Simulation summary

According to r²SCAN, a (112)-oriented surface of SrAuCd [Pnma] has a work function Φ of 3.14 eV.

At the r²SCAN level, the (100) surface of Dy2Ir2Sn [P4/mbm] shows a work function Φ of 2.90 eV.

At the r²SCAN level, a (21-32)-oriented surface of Zr5Ga3C [P6_3/mcm] shows a work function Φ of 3.50 eV.

At the r2SCAN+rVV10 level, a (331)-oriented surface of ThB12 [Fm-3m] shows a work function Φ of 3.74 eV.